Simulation summary

Compound  System  Theory  Remark  Result
Al(acac)(CH3)2/Rh(111) adsorption complex  acac: acetylacetonate  r2SCAN+rVV10//rev-vdW-DF2  the same calculation in rev-vdW-DF2 missed its lab check on binding energies; a bond is so stretched that an adsorbate may be little more than its pieces; some starts fell apart, so it may be short-lived; the slab's lower magnetic state isn't used  Gibbs free energy change on adsorption (harmonic) at 200 °C and 10 Pa -1.21 eV; Gibbs free energy change on adsorption (harmonic) at 300 °C and 10 Pa -0.87 eV; Gibbs free energy change on adsorption (harmonic) at 400 °C and 10 Pa -0.53 eV
AlCl2F adsorbed on Al/Ni-terminated NiAl(110)  -  r2SCAN+rVV10//rev-vdW-DF2  the same calculation in rev-vdW-DF2 missed its lab check  adsorption energy (negative values indicate binding) -2.00 eV; formation energy (reference phases: Al(s), HCl(g), HF(g), H2(g)) -5.35 eV
gas-phase dissociation GaMe2(SiMe3) → GaMe2 + SiMe3  -  ωB97M-V//ωB97X-D3(BJ)  not checked against measurements  bond dissociation energy D_0 2.97 eV
Cl on O's site in amorphous Ga-Zn oxide (Ga:Zn = 1:2)  at an O site originally bonded to Ga at 1.89 Å, Zn at 1.96 Å, Zn at 2.01 Å, Zn at 2.02 Å, Fermi level at the conduction band minimum, against ½Cl2 and ½O2  DD-PBE0  a learned potential made the glass; not checked against measurements; one site in one model; the ion has left its site, so it's more like an interstitial near a neutral vacancy; includes a lasting rearrangement of the glass  formation energy of the defect in the -1 charge state 2.10 eV